The etch step Br2(g) → 2 Br (each on 1 Ga) (Br2 breaking its Br-Br bond) on bare (110) surface of GaSb (1.58 nm² cell) was studied in HSE06-D3(BJ)//r2SCAN+rVV10 (remark: its electronic state is in doubt; its k-points omit Γ, so the gap may be too wide), where its calculated electronic gap of the thin slab model with surface-bound products, counting surface states equals 0.31 eV.
Within r2SCAN + one-dimensional multiphonon theory with HSE06 coupling, Ca on Ga's site next to a vacancy of Ga in beta-Ga2O3 (C2/m) (on the Ga site with 4 O neighbours at a mean 1.84 Å and the Ga site with 6 O neighbours at a mean 2.00 Å, net spin 1 μB at charge +1 and 2 μB at charge 0) (remark: the same atoms are lower as another defect; the spin is unsure; may be a broken-symmetry spin state; the carrier's state changes on the way, so the curve is extrapolated; the carrier changes its orbital on the way; from an extrapolated curve; other routes probably dominate; such values missed their lab check badly, and real capture can be far faster) is found to have a direct multiphonon electron capture cross-section at room temperature, charge state +1 of 1.5e-22 cm².